Computed values

We ran the bands' velocities (r²SCAN, with PBEsol's spin-orbit correction) on TaSiTe (P4/nmm) (spin-orbit: if heavy) and found that its plasma energy in r2SCAN, with any correction for spin-orbit coupling is 3.14 eV.
We ran the bands' velocities (r²SCAN, with PBEsol's spin-orbit correction) on LuScSb₂ (R3̄m) (spin-orbit: if heavy) and found that its plasma energy in r2SCAN, with any correction for spin-orbit coupling is 2.45 eV.
We ran the bands' velocities (r²SCAN, with PBEsol's spin-orbit correction) on CsHf₃Bi₄As (P6/mmm) (spin-orbit: if heavy) and found that its plasma energy in r2SCAN, with any correction for spin-orbit coupling is 3.35 eV.
When B2 Mg₀.₅Hg₀.₅ (spin-orbit: if heavy) is calculated with the bands' velocities (r²SCAN, with PBEsol's spin-orbit correction), the plasma energy in r2SCAN, with any correction for spin-orbit coupling is 8.93 eV.
We ran the bands' velocities (r²SCAN, with PBEsol's spin-orbit correction) on Zr₂CI₂ (R3̄m) and found that its plasma energy in r2SCAN, with any correction for spin-orbit coupling is 1.68 eV.
When Mg2HfN2 (P63mc) (spin-orbit: if heavy) is calculated with the bands' velocities (r²SCAN, with PBEsol's spin-orbit correction), the plasma energy in r2SCAN, with any correction for spin-orbit coupling is 3.32 eV.
We ran the bands' velocities (r²SCAN, with PBEsol's spin-orbit correction) on B19 MoIr (Pmma) (spin-orbit: if heavy) and found that its plasma energy in r2SCAN, with any correction for spin-orbit coupling is 6.45 eV.
When Lu2ScO3 (Pmmn) (spin-orbit: if heavy) is calculated with the bands' velocities (r²SCAN, with PBEsol's spin-orbit correction), the plasma energy in r2SCAN, with any correction for spin-orbit coupling is 2.31 eV.
We ran the bands' velocities (r²SCAN, with PBEsol's spin-orbit correction) on ScHf₂ZrC₃N (R3m) (spin-orbit: if heavy) and found that its plasma energy in r2SCAN, with any correction for spin-orbit coupling is 3.00 eV.
We ran the bands' velocities (r²SCAN, with PBEsol's spin-orbit correction) on La2SnO (P4/nmm) (spin-orbit: if heavy) and found that its plasma energy in r2SCAN, with any correction for spin-orbit coupling is 1.81 eV.
When Sc₄AsTe₃ (Cmmm) is calculated with the bands' velocities (r²SCAN, with PBEsol's spin-orbit correction), the plasma energy in r2SCAN, with any correction for spin-orbit coupling is 2.94 eV.